* Bi$_2$In$_2$Se$_3$ (space group R-3m): r2SCAN+rVV10 net moment 0.00 μB/atom
* AgHgSbI$_6$ (space group R3): r2SCAN+rVV10 net moment 0.00 μB/atom
* Lu$_3$H (space group R3m): DFT-PBE net moment 0.17 μB/atom
* CaCoGe2 (space group Cmcm): DFT-PBEsol net moment 0.00 μB/atom
* LiAsF$_6$ (space group R-3): r2SCAN+rVV10 net moment 0.00 μB/atom
* Ba2Ta2O7 (space group Cmcm): r2SCAN+rVV10 net moment 0.00 μB/atom
* Cs$_3$BeH$_5$ (space group I4/mcm): r2SCAN+rVV10 net moment 0.00 μB/atom
* KBeB$_3$C$_2$ (space group P2$_1$2$_1$2$_1$): r2SCAN+rVV10 net moment 0.00 μB/atom